Computed values

tetragonal RbAgC₂ (P4/mmm, No. 123)
functional: LDA
formation energy: 0.5 eV per atom

hexagonal AuLiIn₂O₄ (P-6m2, No. 187), pressurized to 4 GPa
functional: PBEsol
frequency of the lowest Γ-point optical mode (negative values denote imaginary frequencies): -158.4 cm^-1

tetragonal ZrVRu₂ (P4/mmm, No. 123)
functional: MACE-MPA-0 (machine-learned potential)
frequency of the lowest Γ-point optical mode (negative values denote imaginary frequencies): -52.40 cm^-1

hexagonal Ti₃Ru₅ (P-6m2, No. 187)
functional: PET-OMAD-S (machine-learned potential)
remark: without LO-TO splitting
top zone-centre optical mode: 265 cm^-1